Task: estimate the ωB97X-D3(BJ) result for the transition state of the gas-phase ligand exchange Co(tmeda)Cl2 + SiH(CH3)3 → CoH(tmeda)Cl + SiCl(CH3)3 (quartet path; tmeda: tetramethylethylenediamine).
Answer: Co-Cl distance (breaking bond) 2.40 Å, Co-Cl Mayer bond order (breaking bond) 0.45, Si-H distance (breaking bond) 1.71 Å, Si-H Mayer bond order (breaking bond) 0.47, Co-H distance (forming bond) 1.69 Å and Co-H Mayer bond order (forming bond) 0.45